formula & system & theory & remark & log10 of the gas-surface reaction rate in s⁻¹ per free site at a reactant gas pressure of 1 Torr and 400 °C & log10 of the gas-surface reaction rate in s⁻¹ per free site at a reactant gas pressure of 1 Torr and 600 °C & log10 of the gas-surface reaction rate in s⁻¹ per free site at a reactant gas pressure of 1 Torr and 800 °C & log10 of the gas-surface reaction rate in s⁻¹ per free site at a reactant gas pressure of 1 Torr and 1000 °C & log10 of the surface reaction rate constant in s⁻¹, starting from the adsorbed state, at 400 °C & log10 of the surface reaction rate constant in s⁻¹, starting from the adsorbed state, at 600 °C \\
\hline
2×1 reconstruction of the clean Si(001) surface & reaction AsH3(g) → AsH2* + H* (dissociative adsorption) at the two atoms of one dimer (bare Si and bare Si), 2.36 nm² simulation cell & transition-state theory on RPBE//r2SCAN+rVV10 & r2SCAN+rVV10 missed its lab check on barriers & 1.3 & 1.6 & 1.8 & 2.0 & 9.2 & 10.0 \\